Simulation summary

Crystal  Space group  Case  Functional  Nearest-neighbour Pt–N distance, charge state +3 [Å]  off-centre displacement of the Pt atom at charge +3 [Å]  Nearest-neighbour Pt–N distance, charge state +2 [Å]  off-centre displacement of the Pt atom at charge +2 [Å]  Nearest-neighbour Pt–N distance, charge state +1 [Å]  off-centre displacement of the Pt atom at charge +1 [Å]
Al7BN8  Cm  Pt on B's site, an ordered alloy  DD-RSH-CAM  1.91  0.28  1.97  0.30  2.03  0.26